First-principles data

Compound & Symmetry & System & Method & Remark & Zn 2p core-electron binding energy shift (ΔCEBE) relative to the pristine lattice [eV] & Initial-state contribution to the Zn 2p core-level shift relative to the perfect crystal [eV] & Screening contribution to the Zn 2p binding-energy shift with respect to the pristine crystal [eV] \\
\hline
monoclinic IGZO & P2/m, monoclinic & oxygen–zinc divacancy, Ga and Zn ordered in rows, charge 0, on the O site with 2 Ga at 1.88 to 2.15 Å and 2 Zn at 1.97 Å, atom: Zn with 4 O at 1.92 to 2.13 Å, 2.2 Å from the defect & r²SCAN ΔSCF & such values missed their lab check, which had only other elements & 0.91 & 1.05 & -0.14 \\